We ran G0W0 from r2SCAN + r2SCAN relaxation energies on a Bi dopant on a Sn site in ordered inverse spinel Zn2SnO4 [P4122] (remark: spin-orbit coupling matters here, and is left out; the host's gap may be too narrow; not converged with the cell's size; not checked against measurements) and found that its (+1/0) CTL above the VBM is 2.63 eV and its (0/−1) CTL above the VBM is 2.86 eV.

When the reaction aniline → NHPh* + H* (by N-H scission, opening one of the surface's Si-Si bonds) on 2×1-reconstructed Si(100) with both atoms of each dimer terminated by one H apiece (A = 1.18 nm², P = 10 Pa) is calculated with transition-state theory on optB88-vdW//r2SCAN+rVV10 (remark: r2SCAN+rVV10 missed its lab check on sticking probabilities; the product can fall back, so it assumes a further step that takes 1 s; the saddle covers only part of the step), the log10 of the site-normalised net rate (s⁻¹) at 150 °C, parallel reactions not considered is -8.2, the log10 of the site-normalised net rate (s⁻¹) at 250 °C, parallel reactions not considered is -6.8, the log10 of the site-normalised net rate (s⁻¹) at 350 °C, parallel reactions not considered is -7.0 and the log10 of the site-normalised net rate (s⁻¹) at 450 °C, parallel reactions not considered is -7.8.